DFT (r2SCAN) predicts that the tetragonal HfNi4Be2Si2(111) surface (#123) (NSP calculation) has a surface energy of 2.25 J/m².
DFT (PBEsol) predicts that the hexagonal Y3CoNi2Al3(20-21) surface (#189) (NSP calculation) has a surface energy of 1.54 J/m².
DFT (r2SCAN) predicts that the (01-11) surface of Cs3ScNb2O8 (P-3m1) has a surface energy of 0.40 J/m².
DFT (r2SCAN) gives the (001) surface of Ta3CoB5 (Amm2) a surface energy of 2.76 J/m².
DFT (r2SCAN) gives the rhombohedral NbW9(11-20) surface (#166) a surface energy of 3.45 J/m².
DFT (r2SCAN) gives the (10-10) surface of Ta8Ni7B6 (P-6) (no spin) a surface energy of 2.39 J/m².
DFT (r2SCAN) predicts that the tetragonal ZnIn2SnP4(101) surface (#121) has a surface energy of 0.84 J/m².
DFT (r2SCAN) gives the (0001) surface of Ti8Ga4N (P63/mmc) a surface energy of 1.87 J/m².
DFT (r2SCAN) predicts that the (112) surface of RbScSiO4 (I-4) has a surface energy of 1.14 J/m².
DFT (r2SCAN) gives the tetragonal NaLa2CuGa2Ta2O12(100) surface (#86) a surface energy of 1.18 J/m².
DFT (r2SCAN) gives the tetragonal MgZnBe6O8(100) surface (#119) a surface energy of 1.51 J/m².
DFT (r2SCAN) predicts that the tetragonal Ca3MgHf3ZrO12(001) surface (#76) (remark: may be polar) has a surface energy of 1.58 J/m².
DFT (r2SCAN) predicts that the monoclinic AgTi2NbTe6(31-2) surface (#12) has a surface energy of 0.17 J/m².
DFT (r2SCAN) predicts that the orthorhombic ThNi2RuBe2(131) surface (#65) (NSP calculation) has a surface energy of 2.12 J/m².
DFT (r2SCAN) predicts that the orthorhombic ZrNi2RuBe2(131) surface (#65) (NSP calculation) has a surface energy of 2.45 J/m².
DFT (r2SCAN) gives the tetragonal BeGa2SnP4(103) surface (#121) a surface energy of 1.07 J/m².
DFT (r2SCAN) predicts that the (010) surface of ZnIn2SnN4 (Pmn21) has a surface energy of 1.50 J/m².
DFT (PBEsol) predicts that the orthorhombic Sc3P(021) surface (#63) has a surface energy of 1.44 J/m².
DFT (r2SCAN) gives the monoclinic TaNb6W3(010) surface (#11) a surface energy of 2.62 J/m².
DFT (r2SCAN) predicts that the (11-1) surface of Tl2Hg4Zn3Sn3O16 (P2) has a surface energy of 0.97 J/m².
DFT (r2SCAN) predicts that the orthorhombic Mn5B6(131) surface (#65) has a surface energy of 2.28 J/m².
DFT (r2SCAN) predicts that the (0001) surface of Hf3InB4 (P-6m2) has a surface energy of 1.70 J/m².
DFT (r2SCAN) gives the tetragonal MgPd11P2(101) surface (#123) a surface energy of 1.59 J/m².
DFT-LDA gives the (111) surface of TmNi2RuBe2 (Cmmm) (no spin) a surface energy of 2.59 J/m².
DFT (r2SCAN) gives the tetragonal Ti5Ga2N(110) surface (#139) a surface energy of 1.73 J/m².
DFT (r2SCAN) gives the rhombohedral InSn2ON3(11-23) surface (#166) a surface energy of 1.73 J/m².
DFT (r2SCAN) gives the trigonal Rb3LuNb2O8(0001) surface (#164) (remark: may be polar) a surface energy of 0.75 J/m².
DFT (r2SCAN) gives the (20-21) surface of Hf6NiGaSb (P-6) (no spin) a surface energy of 1.95 J/m².
DFT (r2SCAN) gives the (101) surface of Ta3W2SiB2 (I4cm) a surface energy of 3.37 J/m².
DFT (r2SCAN) predicts that the trigonal ZnCr5S6(21-31) surface (#162) (remark: perhaps lowered by a distortion) has a surface energy of 0.57 J/m².
DFT (r2SCAN) gives the hexagonal Y3CuGeS7(10-11) surface (#173) a surface energy of 0.74 J/m².
DFT (r2SCAN) predicts that the monoclinic Tc4N(112) surface (#12) has a surface energy of 1.96 J/m².